HfTa3C2As2 (P3m1), Pb substituting for As (next to 3 Hf and 3 Ta), 1 in 8 by LDA => density of states within about 0.4 eV of the Fermi level 0.269 states/eV per atom
In8Te3Se4S (Pm), neutral oxygen interstitial defect (O_{i}), supercell of 32 atoms by r²SCAN+D3(BJ) => largest shift of a host atom 0.490 Å
TeAs2 (P-3m1), neutral vacancy on the tellurium sublattice (VTe) (6-fold site), tellurium-rich, 63 atoms/cell by rVV10 (remark: doubtful) => formation energy 1.49 eV
Sc3Pd2Zn (P4/mmm) by r2SCAN => density of states within about 0.2 eV of the Fermi level 0.591 states/eV per atom
Cu4MnSe4(001) slab (I-42m), 16.7 Å thin film by PBEsol => density of states within about 0.2 eV of the Fermi level 0.399 states/eV per atom, spin polarisation near the Fermi level 94.21 %, largest spin moment on one atom 3.206 μB
BaCaO2 (Pnma) by PBEsol => calculated band gap 2.82 eV
L21 NbCo2Ga by r2SCAN => density of states within about 0.4 eV of the Fermi level 0.254 states/eV per atom, spin polarisation near the Fermi level 76.22 %, largest spin moment on one atom 1.166 μB
KCN6O2 (P-1) by HSE06 => lattice constant a 5.138 Å, lattice constant b 7.002 Å, lattice constant c 8.626 Å